Sc2Zr3N6 [C2/m, No. 12], (10-1) surface plane / r2SCAN / surface energy: 1.26 J m-2
GdMnCoCu3 [Amm2], (011) surface / r2SCAN / surface energy: 1.49 J m-2